Calculated properties

We ran WC on SrPbO2 (P4/mmm, tetragonal) and found that its average volume per atom is 17.2 Å³ per atom. We ran r2SCAN meta-GGA on germanium substituting for silicon (GeSi) (next to 2 Pd, 2 Si and 4 Ti) in ZrTi2PdSi4 (Pm, monoclinic) (12.5% Ge) and found that its unit-cell parameter a is 5.186 Å, its b-axis length is 3.701 Å, its lattice parameter c is 6.616 Å, its ⟨d_NN⟩ (dopant site, 8-fold coordination) is 2.672 Å and its relative variation of the volume per atom is 1.488 %. When the (101) face of V2Mn3Al (P4/mmm, tetragonal) (8.2 Å film) is calculated with GGA-PBEsol (remark: doubtful), the calculated bandgap energy is 0.00 eV. When ZrPdGe (Pnma, orthorhombic) is calculated with GGA-PBEsol, the heat of formation is -0.98 eV/atom. We ran BEEF-vdW on the (110) face of InGa2As3 (C222_1, orthorhombic) (16.5 Å film) (remark: doubtful: it includes the strain energy of another functional's geometry) and found that its E_surf is 0.67 J/m^2. When a neutral missing gallium atom (VGa) (4-fold site) in Ba2CuGa3Al4 (P-4m2, tetragonal) (30-atom cell, from the pure elements) is calculated with PET-OMat-S (machine-learned potential), the defect formation enthalpy ΔH_f is 1.22 eV. When iodine substituting for tellurium (ITe) (site 2 of 2) in ordered ZnS0.2Te0.8 (Cm, monoclinic) (1 in 12) is calculated with SCAN+rVV10 (remark: doubtful: it includes the strain energy of another functional's geometry), the substitutional energy is 1.24 eV. When the (010) face of Ta5Mo3 (C2/m, monoclinic) (6.4 Å film) is calculated with HISS (remark: doubtful: it includes the strain energy of another functional's geometry), the E_surf is 3.56 J/m^2. When the (110) face of ScTiO (P4/nmm, tetragonal) (4.4 Å film) is calculated with HSE06 hybrid DFT, the calculated bandgap energy is 0.00 eV. We ran GW (G₀W₀@PBE) on the (100) face of CuInTe2 (Pmn2_1, orthorhombic) (4.4 Å film) and found that its calculated bandgap energy is 1.78 eV. Measurements on bulk CuInTe2 (chalcopyrite, I-42d) find a band gap of 0.95 eV (298 K). When the (110) face of Zr4AgZn (P4/mmm, tetragonal) (4.6 Å film) is calculated with r2SCAN meta-GGA, the density of states within about 0.2 eV of the Fermi energy is 1.303 states/eV per atom. When the (110) face of TiVAl2 (P4/mmm, tetragonal) (5.8 Å film) is calculated with DFT-LDA (remark: doubtful: it includes the strain energy of another functional's geometry), the E_surf is 2.12 J/m^2.